Computed values

According to r²SCAN+rVV10, Cr₃Rb₂Te₄ in Ibam has a mean atomic volume of 32.5 Å^3/atom.

According to r²SCAN, AlCu₄F₁₅K₄ in P4/m has a largest atomic magnetic moment of 0.73 μ_B, a saturation magnetic polarisation J_s of 0.00 T and an energy gain of the FM state over the most stable alternative spin configuration of -58 meV per magnetic atom.

At the PBEsol level, AgF₆LiNi₂ in Immm shows a largest atomic magnetic moment of 1.53 μ_B, a saturation magnetic polarisation J_s of 0.00 T and an energy gain of the FM state over the most stable alternative spin configuration of -121 meV per magnetic atom.

At the r²SCAN level, Ge₂Se₂Th₃ in I2₁3 shows a formation energy from the elements of -1.41 eV per atom.

According to HSEsol, Rb₂S₂TeTi in C2/m has a calculated smallest direct gap of 1.61 eV, a ρ of 3.54 g/cm3 and a ΔE vs. competing phases of 64 meV/atom.

According to r²SCAN, thiospinel CuS₄V₂ has a largest atomic magnetic moment of 1.47 μ_B, a saturation magnetic polarisation J_s of 0.29 T, an absolute spin polarisation at the Fermi level of 99 % and an energy gain of the FM state over the most stable alternative spin configuration of 13 meV per magnetic atom.

According to r²SCAN, Pb2SnF6 in P31m has a ρ of 7.27 g/cm3, a ΔE vs. competing phases of 55 meV/atom and an atomization energy per atom of 4.03 eV per atom.

According to r²SCAN+U, Cl₄F₂Rb₂U in C2/m has a mean atomic volume of 29.4 Å^3/atom.

According to DD-r²SCANH with spin-orbit coupling, AuCl₆Cs₂Li in I4/mmm has a DD-r2SCANH minimum direct gap minus fundamental gap of 0.23 eV.

At the r²SCAN+rVV10 level, Nb₄S₂SiTe₂ in I4/mmm shows a mean atomic volume of 20.3 Å^3/atom.

At the r²SCAN level, V3Mo2B6 in Cmmm shows a shear modulus of elasticity of 223 GPa and a Young's modulus E of 539 GPa.

According to r²SCAN, KMn2CuP2 in P4/nmm has a mean atomic volume of 18.5 Å^3/atom.

According to r²SCAN+U, Cs₂NiO₄ in C2/c has a mean atomic volume of 22.8 Å^3/atom.

According to r²SCAN+U, FFe₂O₄Si in C2/c has a largest altermagnetic band splitting of 0.72 eV, an average altermagnetic (AM) splitting of opposite-spin bands of 0.260 eV and an energy of the lowest non-altermagnetic order relative to the lowest altermagnetic order of 8.4 meV per magnetic atom.

At the r²SCAN+rVV10 level, Bi₂SrTe₄ in R3̄m shows a ρ of 6.64 g/cm3, a ΔE vs. competing phases of 42 meV/atom and an atomization energy per atom of 3.17 eV per atom.

According to r²SCAN, Be5GeO4N2 in P-4m2 has a mean atomic volume of 7.7 Å^3/atom.

According to r²SCAN+U, NiP2O5F2 in C2 has a net magnetization of 0.00 μB per atom.

According to r²SCANh, PbGe2O6 in P-31m has a calculated smallest direct gap of 1.72 eV, a calculated band gap including spin-orbit coupling of 1.64 eV, a ρ of 7.78 g/cm3 and a ΔE vs. competing phases of 6 meV/atom.

According to r²SCAN, FePd3B in Pm-3m has a net magnetization of 0.00 μB per atom.

At the r²SCAN level, V8W5Os7 in P4/mmm shows a formation energy from the elements of -0.20 eV per atom.

According to r²SCAN, Rh₃Si₅Y₆ in Cm has a ρ of 5.70 g/cm3, a ΔE vs. competing phases of 12 meV/atom, an atomization energy per atom of 5.59 eV per atom and a N(E_F) of 0.53 per eV per atom.

According to r²SCAN, Cl₄MgNa₂ in Pbam has a ρ of 2.27 g/cm3, a ΔE vs. competing phases of 8 meV/atom and an atomization energy per atom of 3.42 eV per atom.

At the r²SCAN level, Ge₃Ni₃Ta₁₀ in Fmm2 shows a mean atomic volume of 15.8 Å^3/atom.

At the r²SCAN level, Ba₂CsInO₉Pa₂ in P3m1 shows a ρ of 7.52 g/cm3, a ΔE vs. competing phases of 19 meV/atom and an atomization energy per atom of 6.21 eV per atom.

According to r²SCAN, Ni₃Pt in Pnma has a ρ of 12.81 g/cm3, a ΔE vs. competing phases of 32 meV/atom, an atomization energy per atom of 4.97 eV per atom and a N(E_F) of 0.73 per eV per atom.

According to r²SCAN, Br₂Na in C2/m has a mean atomic volume of 30.4 Å^3/atom.

According to r²SCAN+rVV10, Bi₂Cs₄Hg in R3̄m has a mean atomic volume of 55.7 Å^3/atom.

At the r²SCAN level, CI₃Y₃ in P3̄1m shows a formation energy from the elements of -1.16 eV per atom.

At the r²SCAN+rVV10 level, BiBrPbTe₂ in Pnma shows a formation energy from the elements of -0.52 eV per atom.

According to r²SCAN, cubic indium arsenide in F4̄3m has a net magnetization of 0.00 μB per atom.

At the r²SCAN+U level, Rb3FeF6 in Fm-3m shows a ρ of 3.76 g/cm3 and a ΔE vs. competing phases of 18 meV/atom.

At the HSE06 level, RbAuS3 in C2/c shows a calculated VBM–CBM gap of 1.21 eV.